Ge(111), with one H on each top Ge atom, reaction Ge-H* + MoO2Cl2 → Ge-MoO2Cl* + HCl (ligand exchange on a hydrogen-ended surface), 1.25 nm² cell / HSE06-D3(BJ)//r2SCAN+rVV10 with a ωB97M-V cluster correction (remark: not checked against measurements) / activation energy with respect to the adsorbed reactant 1.33 eV / transition-state energy relative to the separated reactants 0.87 eV / reverse barrier from the adsorbed products 0.74 eV / overall reaction barrier, maximum energy rise from any state to a subsequent state, including product desorption 1.33 eV
aqueous reaction Si(NH2)2(OH)-NHSiH3 + H2PO4⁻ (Si–N scission, SiN_x cluster model), 3 further explicit waters, etchant at 1 mol/L, associative path / LC-ωPBE-D3(BJ)/SMD//B3LYP-D4 (remark: this method missed its lab check) / Gibbs free energy of the reactant complex relative to the separated reactants at 25 °C 3.1 kJ mol⁻¹ / Gibbs energy of activation for TS1 measured from the separated reactants (Si-O formation and H transfer, 25 °C) 34.6 kJ mol⁻¹ / Gibbs energy change from the separated reactants to the first intermediate (adduct) at 25 °C -32.3 kJ mol⁻¹ / Gibbs free energy of the second transition state (H transfer) relative to the separated reactants at 25 °C -12.1 kJ mol⁻¹ / Gibbs free energy of the second intermediate (adduct) relative to the separated reactants at 25 °C -21.0 kJ mol⁻¹ / product-complex free energy at 25 °C, referenced to the free reactants -25.5 kJ mol⁻¹
Si-terminated MoSi2(10-11) slab (hexagonal bulk structure) with MoF4 adsorbed / optB88-vdW//rev-vdW-DF2 (remark: the same calculation in rev-vdW-DF2 missed its lab check; the surface itself rearranges) / binding energy to the surface (negative if bound) -2.72 eV / formation energy w.r.t. Mo(s) + HF(g) + H2(g) -2.74 eV
a-SiC:H with 42 at.% H (modeled as Si40C44H60), reaction Si-H + H2 → Si-H + H2 of one molecule with one Si-H bond, at one 1.5 Å bond picked for a low product, with the attacked Si bonded to 1 H and 3 C, and the leaving H to 1 Si / PBE0-D3(BJ) on r2SCAN+rVV10 geometries (remark: not checked against measurements; the glass is a bond-switching model) / relative energy ΔE of the reactant complex (free gas + empty glass = 0) -0.11 eV
H-loss channel forming TaO⁻ in DEA to gaseous Ta(O)H / r2SCAN-D4//ωB97X-D3(BJ) (remark: not checked against measurements; a ground state's spin is unsure) / thermodynamic threshold (T = 0 K) 1.88 eV
isolated neutral B–V atom pair, lowest electronic state found, head-on collision, by centre-of-mass energy / scalar-relativistic PBE0 (remark: not checked against measurements) / minimum interatomic separation R_min in a collision at 1000 eV 0.3082 angstrom / minimum interatomic separation R_min in a collision at 3000 eV 0.1852 angstrom
β-Si3N4(0001) (6.0 NH2/nm², 6.0 NH/nm²), Al atom (bonded to H and 2 C, and to N of the surface) of intact adsorbed AlHMe2, coverage 0.67 per nm² / r2SCAN on r2SCAN+rVV10 geometries / atoms-in-molecules (AIM) charge on Al in the ground state 2.29 e / Al Bader charge (core-hole state, incl. hole charge) 2.34 e / screening electrons gained by the adsorbate with the core hole (Bader count, which overstates charge transfer) 0.20
t-Hf0.5Zr0.5O2 (space group P42/nmc) with uncompensated vacancies on 1.56% of the O sublattice, clamped to the polar phase's (111) plane at -2% biaxial strain, in its own lowest orientation, one quasi-random Hf16Zr16O63 cell / r2SCAN+rVV10 (remark: not checked against measurements; the tetragonal cell is distorted, and is tetragonal only on average) / mean electronic dielectric constant 4.98
gaseous RhBr, name: rhodium monobromide / ωB97M-V without VV10//ωB97X-D3(BJ) / permanent dipole moment (PDM) 5.43 D
dissociation of adsorbed SiCl3I into adsorbed SiCl3 and adsorbed I on the Si-terminated (021) surface of C49-TiSi2 (indexed with a < c < b) / optB88-vdW//rev-vdW-DF2 (remark: not checked against measurements) / reaction energy at infinite separation of the adsorbed species -1.40 eV
free-standing HfO2 slab (parent phase: polar orthorhombic Pca21, orientation: (111), cation layers: 5), polar axis c, with 1 NH3 taken up on each face per 45 Å² cell / r2SCAN on r2SCAN+rVV10 geometries (remark: not checked against measurements; includes the effect of the field from its faces' net charge) / slab energy in excess of the bulk crystal and free NH3 at 0 K, divided by the total area of both surfaces 1.014 J m-2 / energy with respect to the bulk monoclinic (P21/c) phase and isolated NH3 at 0 K 346.0 meV per cation / adsorption energy per NH3 relative to the bare film (negative if favorable) -1.367 eV
aqueous conversion of [In(C5HF6O2)(H2O)4]²⁺ (octahedral, singlet, ligand bound by 2 carbonyl O) to [In(C5HF6O2)(H2O)6]²⁺ (square antiprismatic, singlet, ligand bound by 2 carbonyl O), balanced by liquid water; ligand, in any protonation state: hexafluoroacetylacetonate / PBE0-D3(BJ)/SMD//B3LYP-D4 with no outer waters (remark: not checked against measurements) / standard Gibbs free energy change at 25 °C 33.7 kJ mol⁻¹
gaseous As(NMe2)2, name: bis(dimethylamido)arsenic / binary-encounter-Bethe (BEB) theory on Hartree-Fock orbitals with an ωB97M-V threshold (remark: not checked against measurements) / total electron-impact ionization cross section at 50 eV 18.3 Å² / total electron-impact ionization cross section at 70 eV 19.3 Å² / total electron-impact ionization cross section at 100 eV 18.7 Å² / total electron-impact ionization cross section at 200 eV 14.7 Å² / total electron-impact ionization cross section at 500 eV 8.56 Å² / total electron-impact ionization cross section at 1000 eV 5.17 Å²
the reaction Ti(CH3NCH2)(N(CH3)2)Cl2* → Ti(N(CH3)2)Cl2* + CH3NCH2* on Al-terminated Al3Ti(110) / r2SCAN+rVV10//rev-vdW-DF2 (remark: the same calculation in rev-vdW-DF2 missed its lab check) / Ea from the adsorbed reactant 0.48 eV
amorphous indium gallium zinc oxide with an atomic ratio of In:Ga:Zn = 1:3:2, O atom (bonded to 1 In, 2 Ga and 1 Zn; 3.05 Å from the defect) at an O vacancy holding one H (charge -1; as H on metal; the missing O was bonded to 1 In and 2 Ga; nearest metals Ga at 1.5 Å, Ga at 1.7 Å, In at 2.7 Å, Zn at 3.1 Å and In at 3.5 Å) / LAK on r2SCAN geometries (remark: such values missed their lab check; a learned potential made the glass; metals trap two of the electrons, and in HSE06 such forms are almost never as stable as charge +1; the sign means little, as η is near 1) / ¹⁷O quadrupole coupling constant (C_Q) 2.86 MHz
gas-phase dissociation SnMe3(OCH2CF3) → SnMe3 + OCH2CF3 / PBE0-D3(BJ)//ωB97X-D3(BJ) (remark: not checked against measurements) / bond dissociation energy (BDE) at 0 K 3.56 eV
O vacancy near the amorphous La2O3/amorphous SiO2 interface, 0.5 Å into the amorphous La2O3 from interface 1, total charge 0, reaction: the O vacancy + H2 → 2 H on its cations / HSE06 (remark: one path at one site in one model; not checked against measurements) / Ea (forward) 0.18 eV / reverse energy barrier 1.03 eV / energy difference between final and initial states, E_f − Ei -0.84 eV
gas-phase ion-pair formation e⁻ + InH2(OMe) → InH(OMe)⁺ + H⁻ + e⁻ / r2SCAN-D4//ωB97X-D3(BJ) (remark: not checked against measurements) / thermodynamic threshold (T = 0 K) 9.22 eV
HexSH adsorbed on hydroxylated anatase TiO2(001), with 4.7 terminal OH per nm², coverage 0.78 per nm², intact / rev-vdW-DF2//r2SCAN+rVV10 (remark: not checked against measurements; the real surface's reconstruction is left out) / ΔE_ads (negative means binding) -0.76 eV
gas-phase ion-pair formation e⁻ + Zr(OiPr)3 → Zr(OiPr)2⁺ + OiPr⁻ + e⁻ / r2SCAN-D4//ωB97X-D3(BJ) (remark: not checked against measurements) / thermodynamic threshold (T = 0 K) 8.89 eV
bare Mo(110), N,N-dimethylaniline adsorbed, 1.12 nm² cell, gas at 10 Pa / transition-state theory on optB88-vdW//r2SCAN+rVV10 (remark: not checked against measurements) / log10 θ_mol,eq (fractional, non-reactive) at 250 °C 0.0
bixbyite In2O3 in No. 206, Ti_{In}–V_{In} complex, charge -1, spin 1/2, on the In site with 6 O at a mean 2.18 Å and the In site with 6 O at a mean 2.19 Å, about C1 symmetry, nucleus: In with 6 O at 2.16 to 2.20 Å, 2.2 Å from the atom with the most spin / r2SCAN on HSE06 geometries (remark: this charge is never the stable one; the isotropic part lacks core polarization) / Fermi contact hyperfine parameter a of ¹¹⁵In -170 MHz / anisotropic ¹¹⁵In hyperfine interaction constant b (A∥ = a + 2b) -0.63 MHz
gas-phase reaction InH3 → InH + H2 / PBE0-D3(BJ) (remark: not checked against measurements) / HTS − H_reactants at 298 K, single step 211.6 kJ mol⁻¹ / entropy of activation at 298 K and 1 bar (one step) 14 J/(mol K)
a free-standing (010) film of 6 cation layers cut from antipolar orthorhombic (Pbca) ZrO2, indexed on a 10.1 × 5.3 × 5.1 Å cell, with 2 H2O taken up on each face per 51 Å² cell / LDA on r2SCAN+rVV10 geometries (remark: not checked against measurements) / energy with respect to the bulk monoclinic (P21/c) phase and isolated H2O at 0 K 109.6 meV per cation / ΔE_bulk of the parent phase relative to the m-phase (P21/c) 26.4 meV per cation